DFT results

formula, symmetry, theory, density of states within about 0.2 eV of the Fermi energy [states/eV per atom], polycrystalline shear modulus in the Voigt-Reuss-Hill approximation [GPa], isotropic Young's modulus in the Voigt–Reuss–Hill (VRH) scheme [GPa], C11 [GPa], C12 [GPa], C44 [GPa]
cubic W₃Ti, No. 223, DFT (r2SCAN), 1.045, 101.6, 269.2, 503.3, 133.5, 66.41